Within HSE03, tetragonal Cs₂AuH₅ (I4mm, tetragonal) (-3% biaxial strain parallel to (001), zero out-of-plane strain) is found to have a conduction-band effective mass of 0.70 m_0.
rhombohedral PbZrN₂ (R3̄m, rhombohedral) was studied in HSE06, where its Debye temperature (elastic) equals 447.9 K.
Within PBEsol, monoclinic ordered Al₂Te₁.₅Se₁.₅ (Cm, monoclinic) is found to have a V/N of 29.5 Å³/atom.
Within MACE-MPA-0 (machine-learned potential), Mn5Si2Al (I4/mmm) (remark: without LO-TO splitting) is found to have an ω_max(Γ) of 305 cm-1.
Within r²SCAN, tetragonal Sr₅Bi₂OSe (P4/mmm, tetragonal) is found to have an isotropic shear modulus μ (Hill approximation) of 27.68 GPa, a Hill-averaged Young's modulus of 67.86 GPa, an elastic stiffness constant C11 of 84.15 GPa, an elastic stiffness constant C12 of 18.89 GPa and an elastic stiffness constant C13 of 21.08 GPa.
Within HSE06, orthorhombic Cs₂AuAs (Cmcm, orthorhombic) (constrained to the Cs₂AuSb lattice) is found to have a conduction-band effective mass of 0.28 m_0.
Within PBEsol, tetragonal Sc₂Ag₂Cu₂MgIn (P4̄m2, tetragonal) is found to have a calculated bandgap of 0.00 eV.
Within MACE-MPA-0 (machine-learned potential), tetragonal Ni₆RhCo (P4/mmm, tetragonal) is found to have a V/N of 11.4 Å³/atom.
Hf2ZrCo4Ge2Si2 (Immm) was studied in PBEsol, where its formation energy equals -0.83 eV atom⁻¹.
Within vdW-DF-cx, CaTaNbRu3 (I4/mmm) (remark: doubtful: it includes the strain energy of another functional's geometry) is found to have a formation energy of -0.24 eV atom⁻¹.
Within HSE06, monoclinic LiCuAl₂Se₂S₂ (C2, monoclinic) is found to have a V/N of 20.6 Å³/atom.
Within MACE-MPA-0 (machine-learned potential), orthorhombic ordered NbW₀.₅Mo₂.₅ (Imm2, orthorhombic) is found to have an isotropic shear modulus μ (Hill approximation) of 101.9 GPa, a Hill-averaged Young's modulus of 273.7 GPa, a Poisson's ratio νH in the Hill approximation of 0.343, an aggregate compressional wave velocity VP of 6.284 km s⁻¹, a polycrystalline transverse sound velocity of 3.073 km s⁻¹ and a Debye temperature (elastic) of 405.0 K.